RaTeI in Pma2 | r2SCAN+rVV10 | calculated density: 6.36 g/cm3 | cohesive energy (E_coh): 3.59 eV atom⁻¹
intermetallic ZnGa₃ in Pm3̄m | r2SCAN | calculated density: 6.75 g/cm3 | energy relative to competing phases: 133 meV atom⁻¹ | DOS at the Fermi level: 0.29 per eV per atom
beta-MoB in Cmcm | r2SCAN | calculated density: 8.60 g/cm3 | energy relative to competing phases: 11 meV atom⁻¹ | cohesive energy (E_coh): 6.41 eV atom⁻¹ | DOS at the Fermi level: 0.44 per eV per atom; vs observed: density = 8.4 g/cm³ (β)
lithium cobalt aluminum silicide (LiCoAlSi) in F4̄3m | r2SCAN | calculated density: 4.44 g/cm3 | energy relative to competing phases: 64 meV atom⁻¹ | cohesive energy (E_coh): 3.98 eV atom⁻¹ | DOS at the Fermi level: 0.31 per eV per atom
thallium iron selenide (TlFeSe₂) in I4̄2d | r2SCAN | calculated density: 6.14 g/cm3 | cohesive energy (E_coh): 3.38 eV atom⁻¹
PbBiSe2 in R-3m | r2SCAN | calculated density: 8.30 g/cm3 | cohesive energy (E_coh): 2.91 eV atom⁻¹ | DOS at the Fermi level: 0.462 per eV per atom; vs observed: PbBiSe2 (tetragonal): density = 8.5 g/cm³ (directly measured, below X-ray density)
Ga₃Sb₂As in Cmc2₁ | r2SCAN+rVV10 | calculated density: 5.55 g/cm3 | energy relative to competing phases: 23 meV atom⁻¹ | cohesive energy (E_coh): 3.22 eV atom⁻¹
RbBe2F5 in P31m | r2SCAN | calculated density: 3.05 g/cm3 | energy relative to competing phases: 14 meV atom⁻¹ | cohesive energy (E_coh): 5.01 eV atom⁻¹
intermetallic Mg₂Pd₅CdPb₂ in R3m | r2SCAN | calculated density: 10.45 g/cm3 | energy relative to competing phases: 41 meV atom⁻¹ | cohesive energy (E_coh): 3.52 eV atom⁻¹ | DOS at the Fermi level: 0.36 per eV per atom
K₃AsO₄ in Pnma | r2SCAN | calculated density: 2.94 g/cm3 | energy relative to competing phases: -178 meV atom⁻¹ | cohesive energy (E_coh): 3.98 eV atom⁻¹; vs observed: K3AsO4 (phase not stated): density = 2.8 g/cm³ (298 K)
BaBiPo₂Te in P2₁/m | rev-vdW-DF2 | calculated density: 7.84 g/cm3 | DOS at the Fermi level: 0.26 per eV per atom
yttrium rhodium boride (YRh₃B₂) in P6/mmm | r2SCAN | calculated density: 8.86 g/cm3 | energy relative to competing phases: 3 meV atom⁻¹ | cohesive energy (E_coh): 6.22 eV atom⁻¹ | DOS at the Fermi level: 0.37 per eV per atom
Ti₂NbGeC₂ in P6₃/mmc | PBEsol | calculated density: 6.38 g/cm3 | DOS at the Fermi level: 0.33 per eV per atom
Na2BaSiO4 in I-42m | r2SCAN | calculated density: 4.07 g/cm3 | energy relative to competing phases: 32 meV atom⁻¹ | cohesive energy (E_coh): 5.20 eV atom⁻¹
ZnBe₂I₄Br₂ in Ibam | rev-vdW-DF2 | calculated density: 4.15 g/cm3
KAsS₂ in Pc | rev-vdW-DF2 | calculated density: 2.59 g/cm3 | energy relative to competing phases: 27 meV atom⁻¹
Tc6IrSi in P-6m2 | r2SCAN | calculated density: 12.04 g/cm3 | energy relative to competing phases: 84 meV atom⁻¹ | cohesive energy (E_coh): 6.37 eV atom⁻¹ | DOS at the Fermi level: 0.74 per eV per atom
strontium magnesium tetrafluoride in Cmc2₁ | PBEsol | calculated density: 3.91 g/cm3; vs observed: SrMgF4 (Cmcm): density = 3.9 g/cm³ (X-ray density, X-ray powder diffraction)
Y₂NbO₄N in Pnma | r2SCAN+rVV10 | calculated density: 5.23 g/cm3 | energy relative to competing phases: 39 meV atom⁻¹ | cohesive energy (E_coh): 7.17 eV atom⁻¹
BiSCl in Pmmn | r2SCAN+rVV10 | calculated density: 5.53 g/cm3 | cohesive energy (E_coh): 3.08 eV atom⁻¹; vs observed: BiSCl (Pnma): density = 6.04 g/cm³ (298 K, X-ray)
calcium aluminum silicide (CaAlSi) in P6₃/mmc | r2SCAN+rVV10 | calculated density: 2.37 g/cm3 | energy relative to competing phases: 18 meV atom⁻¹ | cohesive energy (E_coh): 4.02 eV atom⁻¹ | DOS at the Fermi level: 0.34 per eV per atom
intermetallic RePtAl₂ in Fm3̄m | PBEsol | calculated density: 13.05 g/cm3 | DOS at the Fermi level: 0.31 per eV per atom
α-trilithium antimonide | r2SCAN | calculated density: 3.00 g/cm3 | energy relative to competing phases: -84 meV atom⁻¹ | cohesive energy (E_coh): 2.56 eV atom⁻¹; vs observed: density = 2.98 g/cm³ (α, X-ray density)
K3PtH6 in R-3m | r2SCAN | calculated density: 2.99 g/cm3 | cohesive energy (E_coh): 2.55 eV atom⁻¹ | DOS at the Fermi level: 0.014 per eV per atom